DFT results

Formula & Symmetry & Case & Functional & p-orbital spin population in the atom's PAW sphere [electrons] \\
\hline
wurtzite GaN & P63mc, No. 186 & nearest-neighbor As(N)–Fe(Ga) pair, charge 0, spin 5/2, about C3v symmetry, nucleus: N with 3 Ga at 1.94 Å and 1 Fe at 1.95 Å, 1.95 Å from the atom with the most spin, mean of 3 alike & HSE & 0.098 \\